DFT results

With r2SCAN, we obtain for tetragonal ordered Mg₀.₅Cd₀.₅O(102) [I4̄2d] a surface energy per unit area of 1.22 J/m^2.
With r2SCAN, we obtain for monoclinic Zr₆Ga₂C [P2₁/c] (remark: the magnetic order is undecided) a net spin moment of 0.12 μB/atom.
Calculations on monoclinic Tl₂Ti₄O₉ [C2/m] with r2SCAN yield a net spin moment of 0.00 μB/atom.
Calculations on half-Heusler ZrRhSb with r2SCAN yield a net spin moment of 0.00 μB/atom.
Calculations on orthorhombic Ag₂ZnSnTe₂S₂(010) [Fmm2] with r2SCAN (remark: on the ZnSnS2 side of (010), next to S and Sn) yield a dissociative adsorption barrier of gas-phase H₂ (r2SCAN) of 0.836 eV, a DFT-r2SCAN energy of side-by-side H₂ dissociation products of 0.69 eV and a H₂ dissociation TS energy (r2SCAN) of 0.84 eV.
Calculations on tetragonal Ca₆Pd₅ [I4/mmm] with r2SCAN yield a D_calc of 4.99 g/cm^3, a formation energy ΔE_cp relative to the most competing phases of 34 meV atom⁻¹, a cohesive energy of 3.62 eV atom⁻¹ and a density of states at the Fermi energy of 0.35 per eV per atom.
With r2SCAN+rVV10, we obtain for rhombohedral K₄SrI₆(112̄0) [R3̄c] a surface energy per unit area of 0.16 J/m^2.
Calculations on tetragonal CaRu₂Al₂B [P4/mmm] with PBEsol yield a bulk modulus B_0 of 132 GPa.
Calculations on orthorhombic GdMnAl₄ [Cmcm] with r2SCAN yield an rms electron velocity at the Fermi level of 3.83 10⁵ m/s, a plasma frequency along the a axis of 3.87 eV, a plasma frequency along the b axis of 2.15 eV and a plasma frequency along the c axis of 2.89 eV.
Calculations on tetragonal InO(100) [I4/mmm] with r2SCAN yield a surface energy per unit area of 0.77 J/m^2.
With r2SCAN, we obtain for triclinic Ti₁₆Ge₈Si₂₄C [P1] (non-spin-polarized) a D_calc of 4.85 g/cm^3, a cohesive energy of 5.01 eV atom⁻¹ and a density of states at the Fermi energy of 0.311 per eV per atom.
With r2SCAN, we obtain for tetragonal Ba₈HfSn₇O₂₄ [I4/mmm] a shear modulus of 103 GPa and a Young's modulus of 254 GPa.
Calculations on Y15CoSe16S16 [P1] with HSE06 yield a calculated E_gap of 0.45 eV.
With r2SCAN, we obtain for orthorhombic Ag₅In₂(101) [Cccm] a work function φ of 4.37 eV.
Calculations on monoclinic LuZnGaO₄ [C2/m] with r2SCAN yield an atomic volume of 11.9 Å^3/atom.
With r2SCAN+rVV10, we obtain for monoclinic Ag₂ZnSnSeS₃ [Cm] a shear modulus of 16 GPa and a Young's modulus of 45 GPa.
With r2SCAN+U, we obtain for triclinic Sr₁₆FeSc₇W₈O₄₈ [P1̄] an atomic volume of 12.9 Å^3/atom.
With HSE06, we obtain for tetragonal Sc₂MoO₆ [P4₂/mnm] a calculated E_gap of 3.16 eV.
With r2SCAN+rVV10, against HSE06's band edges, we obtain for a Mn dopant on a Cu site in monoclinic ordered CuGaTe₁.₅S₀.₅ [C2] a donor level below the CBM of 0.07 eV and an ionisation energy of the defect's deepest level with respect to the closer band edge of 0.07 eV.
Calculations on monoclinic CsScP₂S₇ [C2] (start: r²SCAN) with GW (G₀W₀@r2SCAN) yield a calculated E_gap of 4.07 eV.
With HSE06, we obtain for As2OS2 [P4/nmm] a calculated E_gap of 0.16 eV.
Calculations on the He interstitial in cubic Hf₃Zn₃N [Fd3̄m] with r2SCAN yield a binding energy of a single interstitial He atom of -3.02 eV, a partial atomic volume of a single added He atom of 8.5 Å³ and a change in total magnetization of the cell upon insertion of one He atom of 0.00 μ_B.
With r2SCAN+rVV10, we obtain for tetragonal ordered Mg₀.₂Zn₀.₈S [I4̄] a shear modulus of 31 GPa and a Young's modulus of 82 GPa.
Calculations on orthorhombic Zn₂AlO₂N [Cmc2₁] with r2SCAN yield a D_calc of 5.02 g/cm^3 and a cohesive energy of 4.50 eV atom⁻¹.
With HSE06, we obtain for orthorhombic SrO₂ [Immm] a calculated E_gap of 4.19 eV.
Calculations on triclinic Sc₃Ni₂(101̄) [P1̄] (non-spin-polarized) with r2SCAN yield a surface energy per unit area of 1.38 J/m^2.
Calculations on Cu at infinite dilution in orthorhombic Zr₃AlC [Cmcm] with r2SCAN yield a dissolution energy of copper of -0.05 eV, an enthalpy of solution of Cu at saturation of 0.31 eV, a Cu impurity relaxation volume Ω_rel of -4.4 Å³ and a ΔH_sol(saturation) − ΔH_sol(elemental reference) of 0.36 eV.
With r2SCAN, we obtain for tetragonal Y₂BiO₂ [I4/mmm] an atomic volume of 20.2 Å^3/atom.
With r2SCAN for the defects, against the other code's G0W0 band edges, we obtain for trigonal SrBiSbO₆ [P312] a p-type pinning level above the G0W0 valence band edge of 2.06 eV and an n-type Fermi-level limit below the G₀W₀ conduction band edge of -0.67 eV.
With r2SCAN+rVV10, we obtain for rhombohedral Sb₁₆Te₃ [R3̄m] an atomic volume of 31.3 Å^3/atom.
With r2SCAN+rVV10, we obtain for monoclinic Rb₅O₂ [C2/c] an atomic volume of 40.0 Å^3/atom.
Calculations on the (112) surface of LiPb3 [I4/mmm] with r2SCAN (remark: on (112), O next to Li, H to Li and Pb) yield a DFT-r2SCAN energy of side-by-side H₂O dissociation products of 0.20 eV.